Calculated properties

| Formula | Space group | Functional | Result |
|---|---|---|---|
| triclinic C16H15ClN2OS | P-1, no. 2 | r²SCAN+rVV10 | quadrupole coupling size (S) 34.3 MHz; highest NQR line (S) 18.7 MHz; field gradient Vzz (Cl) 35.3 ×10²¹ V/m²; field gradient's asymmetry (Cl) 0.11; quadrupole coupling size (Cl) 69.7 MHz; highest NQR line (Cl) 34.9 MHz |
| Ba2Pt4Ge3Bi | P-4m2 | DFT-r2SCAN | quadrupole coupling size (Bi) 405 MHz; highest NQR line (Bi) 67.5 MHz |
| monoclinic Rb2KTl3F6 | C2/m, no. 12 | DFT-r2SCAN | quadrupole coupling size (K) 2.28 MHz; highest NQR line (K) 1.16 MHz |
| tetragonal La2MgPd3Zn4 | P-4m2, no. 115 | DFT-r2SCAN | quadrupole coupling size (Mg) 1.54 MHz; highest NQR line (Mg) 0.463 MHz |
| rhombohedral Rb3K3CdBr8 | R-3m, no. 166 | r²SCAN+rVV10 | quadrupole coupling size (K) 1.59 MHz; highest NQR line (K) 0.832 MHz; field gradient Vzz (Cd) 0.36 ×10²¹ V/m²; field gradient's asymmetry (Cd) 0.00 |
| VCrGaN | P-3m1 | DFT-r2SCAN | quadrupole coupling size (Cr) 1.19 MHz; highest NQR line (Cr) 0.638 MHz; field gradient Vzz (Ga) -13.1 ×10²¹ V/m²; field gradient's asymmetry (Ga) 0.12; quadrupole coupling size (Ga) 54.3 MHz; highest NQR line (Ga) 27.2 MHz |
| O3-NaCrO2 | - | r²SCAN+U | quadrupole coupling size (Cr) 2.91 MHz; highest NQR line (Cr) 1.48 MHz; field gradient Vzz (O) -1.56 ×10²¹ V/m²; field gradient's asymmetry (O) 0.09; quadrupole coupling size (O) 0.963 MHz; highest NQR line (O) 0.288 MHz |
| cubic CoSbS | P213, no. 198 | DFT-r2SCAN | quadrupole coupling size (Sb) 542 MHz; highest NQR line (Sb) 163 MHz; field gradient Vzz (S) 3.53 ×10²¹ V/m²; field gradient's asymmetry (S) 0.00; quadrupole coupling size (S) 5.93 MHz; highest NQR line (S) 2.96 MHz |
| monoclinic LaCuMgFeO6 | Pc, no. 7 | r²SCAN+U | quadrupole coupling size (Cu) 75.9 MHz; highest NQR line (Cu) 37.9 MHz; field gradient Vzz (Mg) -0.65 ×10²¹ V/m²; field gradient's asymmetry (Mg) 0.52; quadrupole coupling size (Mg) 3.14 MHz; highest NQR line (Mg) 0.899 MHz |
| tetragonal PdPtCuIn | I-4m2, no. 119 | DFT-r2SCAN | quadrupole coupling size (Cu) 11.2 MHz; highest NQR line (Cu) 5.60 MHz; field gradient Vzz (In) -4.94 ×10²¹ V/m²; field gradient's asymmetry (In) 0.00; quadrupole coupling size (In) 92.2 MHz; highest NQR line (In) 15.4 MHz |
| CsLiGa2I8 | R-3 | r²SCAN+rVV10 | quadrupole coupling size (Li) 0.0064 MHz; highest NQR line (Li) 0.0032 MHz; field gradient Vzz (Ga) -0.67 ×10²¹ V/m²; field gradient's asymmetry (Ga) 0.00; quadrupole coupling size (Ga) 2.76 MHz; highest NQR line (Ga) 1.38 MHz |
| monoclinic Ca6As2N | P21/c, no. 14 | r²SCAN+rVV10 | quadrupole coupling size (N) 0.730 MHz; highest NQR line (N) 0.663 MHz |
| tetragonal TaRh3Al2 | P4/mmm, no. 123 | DFT-r2SCAN | quadrupole coupling size (Al) 0.447 MHz; highest NQR line (Al) 0.134 MHz |
| monoclinic NaReBr6 | C2/m, no. 12 | r²SCAN+rVV10 | quadrupole coupling size (Re) 372 MHz; highest NQR line (Re) 108 MHz |
| orthorhombic SrLa2Pd4As4 | Pmmm, no. 47 | DFT-r2SCAN | quadrupole coupling size (La) 11.3 MHz; highest NQR line (La) 2.41 MHz |
| monoclinic TlFeVSe3 | P21/m, no. 11 | DFT-r2SCAN | quadrupole coupling size (V) 4.00 MHz; highest NQR line (V) 0.842 MHz |
| orthorhombic La5GaBi2 | Pbam, no. 55 | r²SCAN+rVV10 | quadrupole coupling size (Bi) 85.1 MHz; highest NQR line (Bi) 14.1 MHz |
| hexagonal NaTaSeS | P63mc, no. 186 | DFT-r2SCAN | quadrupole coupling size (S) 2.32 MHz; highest NQR line (S) 1.16 MHz |
| La2MgMnO6 | C2/m | r²SCAN+U | quadrupole coupling size (Mg) 0.900 MHz; highest NQR line (Mg) 0.252 MHz; field gradient Vzz (Mn) -0.33 ×10²¹ V/m²; field gradient's asymmetry (Mn) 0.73; quadrupole coupling size (Mn) 2.66 MHz; highest NQR line (Mn) 0.736 MHz |
| monoclinic C12H16Cl2CuN8 | C2/c, no. 15 | r²SCAN+rVV10 | quadrupole coupling size (Cl) 3.55 MHz; highest NQR line (Cl) 1.80 MHz |
| monoclinic Ba2Ni2Sn2N | C2/m, no. 12 | DFT-r2SCAN | quadrupole coupling size (N) 0.822 MHz; highest NQR line (N) 0.694 MHz |
| Ba4HfAs4 | P42/nmc | r²SCAN+rVV10 | quadrupole coupling size (Hf) 279 MHz; highest NQR line (Hf) 59.7 MHz; field gradient Vzz (As) -5.51 ×10²¹ V/m²; field gradient's asymmetry (As) 0.83; quadrupole coupling size (As) 41.4 MHz; highest NQR line (As) 23.0 MHz |
| tetragonal Ca2Ni4GeSi3 | P-4m2, no. 115 | DFT-r2SCAN | quadrupole coupling size (Ge) 45.4 MHz; highest NQR line (Ge) 7.56 MHz |
| rhombohedral BaPt2CuGa4 | R-3m, no. 166 | DFT-r2SCAN | quadrupole coupling size (Cu) 3.15 MHz; highest NQR line (Cu) 1.58 MHz |
| monoclinic Li2ZnGeO4 | Pc, no. 7 | DFT-r2SCAN | quadrupole coupling size (Ge) 3.61 MHz; highest NQR line (Ge) 0.591 MHz |
| rhombohedral Ba2SrMg9 | R-3m, no. 166 | DFT-r2SCAN | quadrupole coupling size (Sr) 12.5 MHz; highest NQR line (Sr) 2.09 MHz |
| rhombohedral SrCa2Pd7B2 | R-3m, no. 166 | DFT-r2SCAN | quadrupole coupling size (Ca) 0.510 MHz; highest NQR line (Ca) 0.109 MHz; field gradient Vzz (B) -0.50 ×10²¹ V/m²; field gradient's asymmetry (B) 0.00; quadrupole coupling size (B) 0.488 MHz; highest NQR line (B) 0.244 MHz |
| tetragonal NaBiCu2O4 | P4/nmm, no. 129 | r²SCAN+U | quadrupole coupling size (Bi) 483 MHz; highest NQR line (Bi) 80.6 MHz; field gradient Vzz (Cu) -5.57 ×10²¹ V/m²; field gradient's asymmetry (Cu) 0.16; quadrupole coupling size (Cu) 29.6 MHz; highest NQR line (Cu) 14.9 MHz |
| tetragonal Sc2MgPd4Ga | P4/mmm, no. 123 | DFT-r2SCAN | quadrupole coupling size (Pd) 36.9 MHz; highest NQR line (Pd) 10.3 MHz; field gradient Vzz (Ga) 0.47 ×10²¹ V/m²; field gradient's asymmetry (Ga) 0.00; quadrupole coupling size (Ga) 1.95 MHz; highest NQR line (Ga) 0.973 MHz |
| monoclinic RbLiLaBr5 | C2/c, no. 15 | r²SCAN+rVV10 | quadrupole coupling size (Li) 0.027 MHz; highest NQR line (Li) 0.015 MHz; field gradient Vzz (La) 4.68 ×10²¹ V/m²; field gradient's asymmetry (La) 0.64; quadrupole coupling size (La) 23.3 MHz; highest NQR line (La) 4.77 MHz |
| monoclinic Ba(ClO3)2·H2O | C2/c, no. 15 | DFT-r2SCAN | quadrupole coupling size (H) 0.276 MHz; highest NQR line (H) 0.216 MHz; field gradient Vzz (Cl) -29.0 ×10²¹ V/m²; field gradient's asymmetry (Cl) 0.00; quadrupole coupling size (Cl) 57.2 MHz; highest NQR line (Cl) 28.6 MHz |
| monoclinic Sr2Pt2Bi | C2/c, no. 15 | r²SCAN+rVV10 | quadrupole coupling size (Bi) 343 MHz; highest NQR line (Bi) 56.4 MHz |